Computed values

HgCdS2(11-20) in #160, 6.3 Å slab by DFT-PBE -> E_vac − E_VBM 5.8 eV